Calculated properties

TaW [Pm-3m, no. 221], dilute Si impurity by r²SCAN (remark: it replaces W) → ΔH_sol at saturation 1.17 eV, volume difference relative to the pure host -1.7 Å³ per solute atom
V6C5 [P3112, no. 151], dilute Rh impurity by r²SCAN (remark: it replaces V) → ΔH_sol at saturation 1.83 eV, volume difference relative to the pure host 2.5 Å³ per solute atom
beta1-Cu3Al [Fm-3m], dilute V solute by r²SCAN (remark: it replaces Cu) → ΔH_sol at saturation 0.66 eV, volume difference relative to the pure host 4.4 Å³ per solute atom, impurity moment μ_imp 1.7 Bohr magnetons
Co2Al5 [P63/mmc, no. 194], dilute Mn impurity by r²SCAN (remark: it replaces Co) → ΔH_sol at saturation 0.32 eV, volume difference relative to the pure host 3.8 Å³ per solute atom, impurity moment μ_imp 2.3 Bohr magnetons